Simulation summary

Compound & Space group & Functional & Voigt–Reuss–Hill shear modulus [GPa] & Hill-averaged Young's modulus [GPa] & C11 [GPa] & C12 [GPa] & C13 [GPa] & C33 [GPa] \\
\hline
Cu3C & R-3c & MACE-MPA-0 (machine-learned potential) & 30.48 & 81.45 & 112.5 & 58.14 & 70.63 & 126.7 \\
Sc2CuAg & P4/mmm & DFT-PBEsol & 37.37 & 99.11 & 126.9 & 77.69 & 79.55 & 126.5 \\